DFT results

nickel monoaluminide (NiAl) (space group Pm-3m), titanium diffusion by exchange with a vacancy, at an Al lattice site with a paired Al vacancy, rich limits bounded by the pure elements or by spontaneously forming vacancies, no competing compounds included by RPBE on r2SCAN geometries (remark: the same calculation in r2SCAN missed its lab check; an upper bound; diffusion in real samples may be far faster) => Q with thermal equilibrium vacancies (Ni-rich limit) 2.43 eV, Q with thermal equilibrium vacancies (Al-rich limit) 3.47 eV
dinickel germanide (Ni2Ge) (space group P6_3/mmc) by DFT (r2SCAN) (remark: the lattice has imaginary phonons at 295 K in one or more functionals) => unit cell dimension a 3.978 Å, unit cell dimension c 5.036 Å [experiment: a = 3.934, c = 5.056 Å (B8_1)]
gas-phase reaction [Sc(OtBu)3]2 → 2 Sc(OtBu)3 by a collision-limit estimate on PBE0-D3(BJ) (remark: not checked against measurements) => upper-bound log10 k(p→∞) at 200 °C, with k in s⁻¹ -8.5, upper-bound log10 k(p→∞) at 300 °C, with k in s⁻¹ -2.8, upper-bound log10 k(p→∞) at 400 °C, with k in s⁻¹ 1.2
amorphous InGaZnO4 of low density (5.53 g/cm³), Zn atom (bonded to 4 O at 1.93 to 2.11 Å), defect-free, quenched sample 6 by r2SCAN with semicore states (remark: such values missed their lab check; a learned potential made the glass) => ⁶⁷Zn NMR quadrupolar coupling parameter C_Q 26.1 MHz
adsorbed CF2O on Cu(111) by optB88-vdW//rev-vdW-DF2 (remark: the same calculation in rev-vdW-DF2 missed its lab check) => energy of adsorption (negative = exothermic) -0.23 eV, reaction energy of formation from gaseous H2O, CH4, HF and H2 2.45 eV
Ta45Si30N25 as a non-crystalline solid, melted and then quenched by DFT (PBEsol) (remark: a learned potential made the glass) => typical distance from each N atom to its closest N neighbor 2.74 Å, typical N-to-nearest-Si distance 2.94 Å, typical N-to-nearest-Ta distance 2.05 Å, typical distance from each Si atom to its closest Si neighbor 2.47 Å, typical Si-to-nearest-Ta distance 2.57 Å, typical distance from each Ta atom to its closest Ta neighbor 2.87 Å
interstitial F at the coincidence interface of B20 CoSi(001) with Ta-terminated WC-type TaN(0001), areal solute density 1/1.54 nm⁻², commensurate 8:21 surface cells, θ = 0°, ε(TaN) = -0.5%, -1.5% by DFT (r2SCAN) (remark: not checked against measurements; an idealized interface, with no sites tried inside the TaN; may not be fully relaxed; the host has moments that may be an artifact; the interface was relaxed in a higher electronic state; the conductor would break within itself first) => E_FS^seg, bulk CoSi interstitial site to TaN fracture surface (negative if bound) -7.69 eV
P21/c HfO2 with 12.5% of the cations replaced by In and 12.5% by Ta, fully relaxed, single Hf24In4Ta4O64 SQS by hybrid DFT (HSE06) (remark: not checked against measurements) => theoretical band gap (counting any defect levels) 5.0 eV
amorphous WO3 with 4.1 OH/nm² (model of the native oxide on W), reaction [C4H12NSi]H* + Ru(EtCp)2 → [C4H12NSi]Ru(EtCp)* + EtCpH (Ru(EtCp)2 = bis(ethylcyclopentadienyl)ruthenium) at a full inhibitor layer of bis(dimethylamino)dimethylsilane (bound by SiMe2(NMe2)2 + 2 H* → SiC4H13N* + C2H7N; 2.0 per nm²), cell footprint 1.46 nm², gas pressure set to 10 Pa by transition-state theory on rev-vdW-DF2//r2SCAN+rVV10 (remark: not checked against measurements; a structure isn't fully relaxed; from a constrained structure, not a true saddle; one patch of a glass that a learned potential made; the final products' energy is unknown; with estimated vibrations) => log10 of the site-normalised net rate (s⁻¹) at 150 °C, parallel reactions not considered -49.1, log10 of the site-normalised net rate (s⁻¹) at 250 °C, parallel reactions not considered -40.0, log10 of the site-normalised net rate (s⁻¹) at 350 °C, parallel reactions not considered -33.7
Li5In4 (space group P-3m1), r2SCAN structure by LAK + Boltzmann transport with a constant mean free path (remark: the same calculation in r2SCAN missed its lab check) => single-band carrier concentration at 295 K from the absolute value of the mean R_H 0.806 ×10²² cm⁻³, μ_H(295 K) per nm of mean free path 3.16 cm² V⁻¹ s⁻¹
aqueous cleavage of the Si-H bond of SiH(SiH3)2-H (a cluster model of silicon) by HF with acetic acid, explicit solvation by 3 extra waters, 1 molar etchant in preassociated form, associative channel by LC-ωPBE-D3(BJ)/SMD//B3LYP-D4 (remark: this method missed its lab check) => effective activation Gibbs energy at 25 °C (maximum rise above the lowest preceding minimum, reactants included) 84.9 kJ/mol, base-10 logarithm of the per-bond Eyring rate in s⁻¹ at 25 °C and a pre-associated etchant concentration of 1 mol L⁻¹ -2.1
gas-phase reaction Al2Cl6 → 2 AlCl3 by ωB97M-V//PBE0-D3(BJ) => 298 K dissociation enthalpy 129.2 kJ/mol, free energy change ΔG for the reaction at 298 K, 1 bar 79 kJ/mol, free energy change ΔG for the reaction at 500 K, 1 bar 42 kJ/mol, free energy change ΔG for the reaction at 700 K, 1 bar 7 kJ/mol
ionizing collision of an electron with a free ZnBr molecule yielding Zn + Br⁺ + 2e by B2GP-PLYP-D3(BJ)//ωB97X-D3(BJ) (remark: not checked against measurements) => thermochemical threshold E_th(0 K) 13.30 eV
amorphous HfO2 capacitor with Ti3AlC(001) electrodes, Al atom (bonded to 7 Ti at 2.68 to 2.92 Å and 1 Hf at 2.75 Å; 3.8 Å from the defect's centre; 0.3 Å into the electrode from the electrode's outer plane) at Si on Hf's site (3.2 Å into the amorphous HfO2 from the electrode's outer plane) in a stack by LAK ΔSCF on r2SCAN geometries (remark: atoms' shifts narrowly missed their lab check; one small model of the interface; the stack's own moments are left out) => Al 2p binding energy relative to the Fermi level, calibrated to one measured line 71.48 eV
gas-phase reaction MoO2I → MoOI + O by rev-vdW-DF2//PBE0-D3(BJ) (remark: not checked against measurements) => 298 K enthalpy of reaction 686.0 kJ/mol
amorphous indium gallium zinc oxide with an atomic ratio of In:Ga:Zn = 3:1:1, O atom (bonded to 3 In and 1 Zn; 3.25 Å from the defect) at an O vacancy holding two H (charge +2; as one H on metal and a hydroxyl; the missing O was bonded to 3 In and 1 Ga; nearest metals Ga at 1.7 Å, In at 2.3 Å, In at 2.6 Å, In at 2.9 Å and In at 3.3 Å) by DFT (r2SCAN) (remark: such values missed their lab check; a learned potential made the glass) => C_Q (e²qQ/h) of ¹⁷O -2.93 MHz, asymmetry parameter of the nuclear quadrupole interaction 0.81